Calculated properties

At the r2SCAN+U level, Co2OF3 [Cmcm, orthorhombic] shows a hull distance of 62 meV per atom and a mass density of 4.77 g/cc.
At the r2SCAN shifted to the HSE06 gap level, CdUO4 [R-3m, rhombohedral] shows a direct-transition absorption onset at α = 1 × 10⁴ cm⁻¹ of 3.78 eV, a calculated optical absorption onset relative to Eg of 0.25 eV, a direct-transition absorption onset at α = 10 × 10⁴ cm⁻¹ of 3.79 eV, a direct-transition absorption coefficient α(589 nm) of 0.00 per μm and an ideal solar cell efficiency for a 0.5 μm thick absorber with direct absorption only of 0.3 %.
According to r2SCAN shifted to the HSE06 gap, FrP3O8 [P-3, trigonal] has a direct-transition absorption onset at α = 1 × 10⁴ cm⁻¹ of 7.72 eV, a calculated optical absorption onset relative to Eg of 0.81 eV, a direct-transition absorption onset at α = 10 × 10⁴ cm⁻¹ of 8.10 eV, a direct-transition absorption coefficient α(589 nm) of 0.00 per μm and an ideal solar cell efficiency for a 0.5 μm thick absorber with direct absorption only of 0.0 %.
At the r2SCAN+rVV10 level, NaBaIF2 [P4mm, tetragonal] shows an enthalpy of formation of -3.07 eV per atom.